EAM (force field) predicts that Fe5Co4Ni in P4/mmm has a lowest optical phonon at the zone centre (negative if imaginary) of 88.08 cm⁻¹.
PBE gives Fe2SeTe in P-6m2 a lowest optical phonon at the zone centre (negative if imaginary) of 100.2 cm⁻¹.
PBEsol predicts that PdSeS in P2_1/c has a lowest optical phonon at the zone centre (negative if imaginary) of 29.36 cm⁻¹.